Calculated properties

| Compound | Symmetry | System | Theory | Remark | Result |
|---|---|---|---|---|---|
| zinc-blende AlP | F-43m, #216 | interstitial silicon (Si_i), 1×10²⁰ cm⁻³ of defects in the +2 charge state, neglecting phonon-carrier scattering | r2SCAN + T-matrix and Boltzmann transport | this method missed its lab check on dopants that give free carriers; the defect's scattering is probably a little low; rough, as an atom is too loosely held to be harmonic | average rate of phonon scattering by defects at 1 THz 9.2 ns⁻¹; average rate of phonon scattering by defects at 1.5 THz 230 ns⁻¹; average rate of phonon scattering by defects at 2 THz 28 ns⁻¹; average rate of phonon scattering by defects at 3 THz 38 ns⁻¹; average rate of phonon scattering by defects at 4 THz 99 ns⁻¹; average rate of phonon scattering by defects at 6 THz 130 ns⁻¹ |
| a 6-atom W cluster on bare monoclinic HfO2(-111) | - | lowest form found, unreacted with the surface | rev-vdW-DF2 | the same calculation in r2SCAN+rVV10 missed its lab check; the program warned about an electronic state | E_form per atom (vs. bulk metal) 2.70 eV; mean adsorption energy per atom relative to free atoms (positive = exothermic) 6.03 eV |
| charge-compensated Ni-doped tetragonal HfO2 (P42/nmc) with Ni on 3.12% of cation sites and vacancies on 1.56% of O sites | - | zero pressure, one Hf31NiO63 SQS | r2SCAN | the same calculation in r2SCAN+rVV10 missed its lab check; the tetragonal cell is distorted, and is tetragonal only on average | energy above the polar orthorhombic phase (Pca2_1) 60.2 meV per formula unit |
| TiHCl3 adsorbed on Al-terminated Al3Ti(110) | - | - | rev-vdW-DF2 | this method missed its lab check | formation energy relative to Ti(s), HCl(g) and H2(g) -5.86 eV |
| Nb-doped 2H-WSe2 (P63/mmc, 12.5% of W sites substituted, 2.0×10²¹ cm⁻³) | - | layered bulk crystal, periodic neutral dopants, pristine r2SCAN+rVV10 cell, no SOC | HSE06 on r2SCAN+rVV10 geometries | this method missed its lab check | optical effective mass of the undoped host at the same hole concentration in the rigid-band approximation 0.838 mₑ; bare plasma frequency ω_p of the pristine host under rigid-band p-type doping to the same carrier density 1.82 eV |
| a-InGaZnO4 model prepared by cooling at 270 K/ps | - | O atom (bonded to 1 In and 3 Zn; 2.70 Å from the defect) at an O vacancy holding one H (charge +1; as H on metal; the missing O was bonded to 2 In, 1 Ga and 1 Zn; nearest metals Ga at 1.8 Å, In at 2.2 Å, In at 2.3 Å, Zn at 2.4 Å and In at 3.6 Å) | LAK on r2SCAN geometries | such values missed their lab check; a learned potential made the glass | electric quadrupole coupling constant C_Q of the O-17 nucleus 2.93 MHz |
| β-Si3N4(0001) surface bearing 6.0 NH2 and 6.0 NH per nm², with 2.7 HCl per nm² adsorbed | - | removal of one surface atom as NH3(g), surface unit cell of 1.50 nm² | HSE06//r2SCAN+rVV10 | not checked against measurements; an upper bound | removal energy at the easiest site found, with any ligands taken from the surface 1.00 eV |
| CF2CO adsorbate on Ir(211) | - | - | RPBE//rev-vdW-DF2 | the same calculation in rev-vdW-DF2 missed its lab check on binding energies | adsorption Gibbs free energy ΔG_ads(T, p) at T = 200 °C and p = 10 Pa, harmonic approximation -0.65 eV; adsorption Gibbs free energy ΔG_ads(T, p) at T = 300 °C and p = 10 Pa, harmonic approximation -0.34 eV; adsorption Gibbs free energy ΔG_ads(T, p) at T = 400 °C and p = 10 Pa, harmonic approximation -0.04 eV |
| an O vacancy with added NH near the interface of amorphous SiO2 on amorphous InGaZnO4 (model 2) | - | 2.3 Å into the amorphous InGaZnO4 from interface 1 | r2SCAN | one site in one model; the defect moves or rebonds away from this site; an unsure charge correction; a lower structure may be missing; not checked against measurements | binding energy relative to an isolated NH radical (positive if bound) with the Fermi level at midgap of amorphous InGaZnO4 2.09 eV; E_bind relative to a free NH radical (Fermi energy at the CBM of amorphous InGaZnO4, positive for exothermic binding) 3.60 eV |
| Si monovacancy on the Si termination of MnP-type PdSi(100) | - | unreconstructed | r2SCAN | not checked against measurements; another, rearranged cut of this plane is lower; this ideal face wouldn't be stable in equilibrium | effective formation energy (stoichiometric bulk reference, 300 °C) 0.07 eV |
| elementary step NH* + O* → OH* + N* on RuAl(100) with Al termination | - | - | harmonic transition-state theory on RPBE//rev-vdW-DF2 | a lower minimum lies just before the saddle | log10 k_fwd (s⁻¹ per site, unit coverages) at 200 °C 5.7; log10 k_fwd (s⁻¹ per site, unit coverages) at 300 °C 6.9; log10 k_fwd (s⁻¹ per site, unit coverages) at 400 °C 7.7 |
| O-covered Mo(110) (0.50 ML, threefold sites, 2×1) | - | C atom (bonded to H, O and 2 C) of intact adsorbed AlMe2(OiPr), adsorbed at a surface density of 0.89 × 10¹⁴ per cm² | RPBE ΔSCF on r2SCAN+rVV10 geometries | not checked against measurements; at best metastable, as a reacted form is lower | core-level C 1s binding-energy shift (relative to C bonded to H, O and 2 C in gaseous AlMe2(OiPr), after adding the adsorbate-free surface's work function) -0.81 eV |
| H-saturated 4H-SiC(0001) | - | neutral B atom on Si's site, surface cell area 0.98 nm² | HSE06-D3(BJ)//r2SCAN+rVV10 | r2SCAN+rVV10 missed its lab check | segregation energy from the fifth atomic layer to the top atomic layer (negative if favourable) -0.26 eV; fifth-to-third atomic layer segregation energy ΔE_seg (negative when energetically favored) 0.03 eV; segregation energy from the fifth atomic layer to the top atomic layer, with that site's H gone to the gas as ½ H2 (negative if favourable) -2.09 eV |
| freestanding (011)-oriented nonpolar Pbcn ZrO2 thin film with a thickness of 5 cation layers | - | indices defined for lattice constants 5.0, 5.6, 5.2 Å, nothing adsorbed | r2SCAN on r2SCAN+rVV10 geometries | not checked against measurements; the Pbcn crystal isn't quite a minimum; it may have no barrier to the lower form; only metastable | E_surf (mean of both faces) 1.72 J m-2; E − E(bulk monoclinic P21/c) 949.7 meV per cation; magnitude of the vacuum-level step across the film 0.00 eV |
| Cu(acac)2 + Zn(C2H5)2 → Cu(C2H5)(acac) + Zn(C2H5)(acac) (ligand exchange, gas phase) | - | acac: acetylacetonate | r2SCAN-D4//ωB97X-D3(BJ) | not checked against measurements | ΔH of reaction at 298 K 10.4 kJ mol⁻¹ |
| dissociative electron capture by gaseous ZrCl(NH2) to give Zr(NH2) + Cl⁻ | - | - | ωB97M-V//ωB97X-D3(BJ) | not checked against measurements; a ground state's spin is unsure | thermodynamic energy threshold E_thr at 0 K 1.54 eV |
| a-In-Zn-O (cation ratio In:Zn = 5:1) | - | In atom (neighbours O at 2.03, 2.09, 2.11, 2.26 and 2.28 Å; nearest metal In at 2.99 Å; 2.39 Å from the defect) at interstitial H (charge +1; as a hydroxyl; nearest metals In at 2.4 Å, Zn at 2.5 Å, In at 2.6 Å, Zn at 2.9 Å and In at 3.2 Å) | r2SCAN | such values missed their lab check, which had only other elements; a learned potential made the glass | ¹¹⁵In C_Q 313 MHz; η_Q 0.29 |
| YPtP | P-6m2, #187 | structure optimized with r2SCAN | LAK + Boltzmann transport with a constant relaxation time | the same calculation in r2SCAN missed its lab check on Hall coefficients for a constant mean free path; a component's sign depends on the scattering that is assumed | ordinary Hall effect (OHE) coefficient in a weak a-axis magnetic field at 295 K (negative for electrons) 0.315 ×10⁻¹⁰ m³/C; low-field ordinary R_H (295 K, H ∥ c) 16.7 ×10⁻¹⁰ m³/C; ordinary ⟨R_H⟩ (295 K, B → 0, orientation average) 5.78 ×10⁻¹⁰ m³/C |
| gaseous Sn(acac) | - | name: (acetylacetonato)tin | r2SCAN-D4//ωB97X-D3(BJ) | not checked against measurements; a ground state's spin is unsure | adiabatic electron affinity (AEA) 0.63 eV; VDE (anion) 0.94 eV |
| CuAu-I ordered In0.5Ga0.5As | P-4m2, #115 | silicon-vacancy pair (Si_In–Va_Ga), ordered alloy, lowest-energy configuration for each charge state | r2SCAN | not checked against measurements | relaxation volume in charge state -2 with the Fermi level at the valence band maximum -29.1 Å3; trace of the relaxation volume tensor for q = -2, E_F at the CBM -59.8 Å3; strain derivative of the defect formation energy, dE_f/dε, for biaxial tension in the (001) plane, q = -2, E_F at the VBM 150 meV/%; min. dE_f/dε over orientations (uniaxial stress ∥ [100], tetragonal cell, tensile ε > 0, q = -2, E_F = E_VBM) 73 meV/%; strain coefficient of the formation energy (tension positive) for uniaxial loading along [100] of the tetragonal cell with free lateral relaxation, most positive over orientations, charge -2, Fermi level at E_V 75 meV/% |
| 4-atom Cu cluster on Ru(0001), with a full layer of H in fcc hollows | - | putative global minimum, unreacted with the surface | PBEsol | the same calculation in r2SCAN+rVV10 missed its lab check; rests on an intact structure that is metastable against reacting with the surface | E_b/n relative to isolated adatoms (positive = attractive) 0.42 eV; ΔE for detaching one adatom to infinite separation on the surface 0.35 eV; E_form per atom (vs. bulk metal) 0.84 eV; mean adsorption energy per atom relative to free atoms (positive = exothermic) 3.23 eV; E_frag (2 + 2 atoms, fragments adsorbed) 0.91 eV |
| dissociative attachment of a free electron to CF2BrI (gas phase, products CF2I⁻ and Br) | - | - | B2GP-PLYP-D3(BJ)//ωB97X-D3(BJ) | not checked against measurements | thermodynamic energy threshold E_thr at 0 K 0.23 eV |
| shorted parallel-plate capacitor made of (0001)-oriented WZ Al0.67Sc0.33N and (111)-oriented, titanium-terminated TiN electrodes | - | 8 cation planes thick, ordered alloy with zigzag chains of the rarer cation, rock-salt TiN strained to fit the film, single domain, with 1/3 N added for each outermost cation at its top interface, at the bottom electrode | LDA on r2SCAN+rVV10 geometries | the same calculation in r2SCAN+rVV10 missed its lab check; the electrode is strained by up to 5.6%; an interface reacted; carriers spilled into the film in r2SCAN+rVV10, so barriers and fields reflect a pinned band edge, not the interface; includes any change in the interface's bonding | change in electron Schottky barrier height on polarization reversal (P away from minus toward the electrode) -1.05 eV |
| Cl-terminated Si(100)-(2×1) (one Cl per dimer atom) | - | etch step (*Si)2(*SiCl)SiCl + NH3(g) → (*Si)2(*SiCl)Si(NH2) + HCl(g) (NH3 replacing Cl), 1.18 nm² supercell | rev-vdW-DF2//r2SCAN+rVV10 | not checked against measurements | pre-reaction adsorption energy (negative = favorable) -0.15 eV; reaction energy from separated reactants to separated products 0.39 eV; reaction energy from separated reactants to adsorbed products 0.21 eV; desorption energy of the gas-phase product 0.18 eV |
| gas-phase dissociative ionization e⁻ + EtNH2 → NHEt⁺ (rearranged) + H + 2 e⁻ | - | parent molecule: ethylamine | ωB97M-V//ωB97X-D3(BJ) | - | thermodynamic energy threshold E_thr at 0 K 9.47 eV |
| gaseous MoCl5(OMe2) | - | name: pentachloro(dimethyl ether)molybdenum | r2SCAN-D4//ωB97X-D3(BJ) | not checked against measurements | vertical ionization energy 8.32 eV; adiabatic ionization potential 8.29 eV; EA_vert 3.23 eV; adiabatic electron affinity (AEA) 3.59 eV; VDE (anion) 3.64 eV |
| single Na atom on freestanding graphene containing a C monovacancy at 6% biaxial tension | - | - | r2SCAN+rVV10 | this method missed its lab check; the saddle is unconfirmed | penetration transition-state energy vs. free atom 0.47 eV; relative energy of the pass-through transition state (zero: Na atom in its bulk) 1.60 eV; transition-state energy for passing through the sheet, relative to an adatom on the pristine sheet 1.97 eV |
| 4H-SiC | - | boron-boron pair (B_C–B_C), 4H polytype, charge -1, spin 1/2, on the quasi-cubic site of C and the quasi-cubic site of C, about Cs symmetry, nucleus: Si with 3 C at 1.88 to 1.91 Å and 1 B at 1.96 Å, 1.96 Å from the atom with the most spin, mean of 2 alike | HSE06 | the isotropic part lacks core polarization | weakest principal silicon-29 hyperfine coupling -43.5 MHz; middle principal silicon-29 HFC value by magnitude -45.7 MHz; largest-magnitude principal value of the ²⁹Si hyperfine tensor -81.0 MHz |
| Ga2O3 in the amorphous state | - | Ga atom (bonded to 4 O and 1 H; to 4 O without the defect; 1.65 Å from the defect) at interstitial H (charge -1; as H on metal; nearest metals Ga at 1.6 Å, Ga at 1.7 Å, Ga at 2.5 Å, Ga at 2.6 Å and Ga at 3.2 Å) | r2SCAN | such values missed their lab check; a learned potential made the glass; usually not the lowest form at this charge | nuclear quadrupole coupling constant C_Q of ⁷¹Ga -16.1 MHz; η_Q 0.84 |
| the gas-phase protolysis Ir(acac)(cod) + N2H4 → Ir(NH2NH)(cod) + Hacac | - | Hacac: acetylacetone (enol), acac: acetylacetonate, cod: 1,5-cyclooctadiene | ωB97X-D3(BJ) | - | ΔS‡(298 K, 1 bar) relative to separated reactants on the singlet surface -169.7 J/(mol K); ZPE correction to the singlet barrier height measured from the isolated reactants -0.5 kJ mol⁻¹ |
| bare α-Al2O3(0001) | - | ordered monolayer of the carboxylic acid C9H18O2 (R-COOH → RCOO* + H*, R = octyl, H* on a surface anion), 2.56 molecules per nm², 1 per cell | r2SCAN+rVV10 on rev-vdW-DF2 geometries | this kind of calculation missed its lab check; such changes were mostly too negative | coating-induced work function change Δφ from the vacuum level shift under flat-band conditions -1.21 eV |
| GaAs(110) with all Ga on-top sites singly occupied by OH and all As on-top sites by H | - | band of the O-H stretch of OH bonded to Ga (6 modes per cell), 1.4 nm² supercell | rev-vdW-DF2 | - | intensity-weighted harmonic frequency ΣI_iω_i/ΣI_i 3650 1/cm |